First-principles data

HISS predicts that an N dangling bond (backed by three Ga) with S in place of the N near the interface of SiO2 on the polar faces of GaN (1.1 Å into the GaN from interface 2, the N face, (000-1), of GaN against SiO2) (remark: one site in one model; a metastable level in HSE06; the carrier is trapped on other atoms nearby; the same calculation in HSE06 missed its lab check) has a thermodynamic charge transition level ε(+1/0) referenced to the GaN valence band maximum of 0.75 eV.

TASK gives a Ga vacancy with added H near the interface of Al₂O₃ on GaN(0001) (distance from interface 1 0.8 Å, within GaN, (0001) Ga-face in contact with Al₂O₃) (remark: one site in one model; a metastable level in HSE06; a broken-symmetry spin state; the same calculation in HSE06 missed its lab check) a thermodynamic charge transition level ε(0/-1) referenced to the GaN valence band maximum of 0.54 eV.

HSE gives an N vacancy with added H near the interface of Si3N4 on the polar faces of GaN (3.9 Å into the GaN from interface 1, the Ga face, (0001), of GaN against Si3N4) (remark: one site in one model; a metastable level; the passivant doesn't stay bonded at the defect; this method missed its lab check) a thermodynamic charge transition level ε(+2/+1) referenced to the GaN valence band maximum of 2.35 eV.

HSE gives interstitial H near the pseudomorphic Al₀.₅Ga₀.₅N/GaN(0001) interface (0.1 Å into the Al0.5Ga0.5N from interface 2, the N face, (000-1), of GaN against Al0.5Ga0.5N, bonded to 1 Ga + 1 N at charge +1, bonded to 2 Al + 1 Ga at charge -1) (remark: one site in one model; this method missed its lab check) a thermodynamic charge transition level ε(+1/-1) referenced to the GaN valence band maximum of 2.70 eV, a trap level (+1/-1) below EC of GaN of 0.52 eV, a thermodynamic charge transition level ε(+1/-1) referenced to the Al₀.₅Ga₀.₅N valence band maximum of 3.04 eV and a trap level (+1/-1) below EC of Al₀.₅Ga₀.₅N of 1.11 eV.

TASK gives a Ga vacancy with added H near the interface of Al2SiO5 on GaN(0001) (3.5 Å into the GaN from interface 1, the Ga face, (0001), of GaN against Al2SiO5) (remark: one site in one model; a metastable level in HSE06; the same calculation in HSE06 missed its lab check) a thermodynamic charge transition level ε(0/-1) referenced to the GaN valence band maximum of 0.78 eV.

HSE predicts that a near-interface O vacancy complexed with 2 H atoms at HfO₂/GaN(0001) (0.8 Å deep in a-HfO₂ on Ga-face GaN (0001), interface 1) (remark: one site in one model; one charge is only metastable; the passivant doesn't stay bonded at the defect; this method missed its lab check) has a thermodynamic charge transition level ε(+2/+1) referenced to the GaN valence band maximum of 4.64 eV.

HISS gives V_Al near the interface of coherently strained Al₀.₂₅Ga₀.₇₅N on GaN(0001) (in Al₀.₂₅Ga₀.₇₅N, 6.1 Å from interface 2 (GaN (0001̄), N face, against Al₀.₂₅Ga₀.₇₅N), 4 N neighbours) (remark: one site in one model; a metastable level in HSE06; the defect moves or rebonds away from this site; a broken-symmetry spin state; the same calculation in HSE06 missed its lab check) a thermodynamic charge transition level ε(+2/+1) referenced to the GaN valence band maximum of 0.37 eV.